First-principles data

- GdB12 (Fm-3m), +2% uniaxial strain along [110], other dimensions held: GGA-PBEsol mean distance to the nearest neighbour 1.812 Å, shortest distance from B to its first shell of neighbours 1.711 Å, longest distance from B to its first shell of neighbours 1.810 Å
- GaVS2Se2 (P2/m, monoclinic), +3.6% shear strain between [010] and [100]: PBE+D3(BJ) mean distance to the nearest neighbour 2.416 Å, shortest distance from V to its first shell of neighbours 2.342 Å, longest distance from V to its first shell of neighbours 2.485 Å
- monoclinic WO3 (P21/c, monoclinic), +1.2% shear strain between [010] and [100]: GGA-PBEsol (remark: doubtful: the cells may differ in a second way, such as a distortion that only some of them made, so their differences needn't come from the stated change) mean distance to the nearest neighbour 1.810 Å, shortest distance from W to its first shell of neighbours 1.789 Å, longest distance from W to its first shell of neighbours 2.093 Å
- Ga5As3Sb2 (R3m, rhombohedral), +3.6% biaxial strain in the (11-20) plane, other dimensions held: GGA-PBEsol mean distance to the nearest neighbour 2.557 Å, shortest distance from As to its first shell of neighbours 2.509 Å, longest distance from As to its first shell of neighbours 2.592 Å
- LuBiAl2O6 (R3), +2.4% biaxial strain in the (0001) plane, other dimensions held: GGA-PBE mean distance to the nearest neighbour 2.019 Å, shortest distance from Al to its first shell of neighbours 1.917 Å, longest distance from Al to its first shell of neighbours 2.033 Å
- LaGe2SbTe5 (P3m1, trigonal), on the lattice of YGe2SbTe5: rev-vdW-DF2 mean distance to the nearest neighbour 2.993 Å, mean distance from the La site to its 6 nearest neighbours 3.175 Å
- MgGeSi2O7 (C2, monoclinic), on the lattice of MgSnSi2O7: GGA-PBE mean distance to the nearest neighbour 1.733 Å, mean distance from the Ge site to its 6 nearest neighbours 1.993 Å
- Sn2GeSi7 (Imm2, orthorhombic), +1.5% shear strain between [001] and [100]: r²SCAN mean distance to the nearest neighbour 2.422 Å, shortest distance from Si to its first shell of neighbours 2.380 Å, longest distance from Si to its first shell of neighbours 2.562 Å